InGaZnO₄ (amorphous, low density, 5.53 g/cm³), O atom (neighbours Ga at 1.79 Å (which has 4 O), Ga at 1.85 Å (5 O), Zn at 1.98 Å (4 O)), undefected host, quenched structure no. 8, broadening width 1 eV, energies corrected to reproduce the experimental peak in ZnO / r2SCAN with a full core hole (remark: not checked against measurements; a learned potential made the glass) / peak cross-section of the O K-edge absorption (1st of 3 peaks) 1.02 Mb / peak cross-section of the O K-edge absorption (2nd of 3 peaks) 1.05 Mb / peak cross-section of the O K-edge absorption (3rd of 3 peaks) 0.44 Mb